Formula, Symmetry, Case, Method, E_CBM − E(Ce³⁺ 5d) [eV]
Ca2Gd4Al7Si3O23N, C2, site: Gd1, "r2SCAN+U, at the excited state's structure", 0.39
NaLa(CN2)2, I422, -, "r2SCAN+U, at the excited state's structure", 0.26
strontium orthoborate, R-3c, -, "r2SCAN+U, at the excited state's structure", 1.26
Gd7O24ScSi6, R3, -, "r2SCAN+U, at the excited state's structure", 0.73
GdLaO5Si, P21/c, site: Gd, "r2SCAN+U, at the excited state's structure", 0.41
Cs3I9Y2, C2/c, -, "PBEsol, at the excited state's structure", 0.96
tricalcium diborate, R-3c, -, "r2SCAN+U, at the excited state's structure", 1.36
CsGdI4, Pbcm, -, "PBEsol, at the excited state's structure", 0.53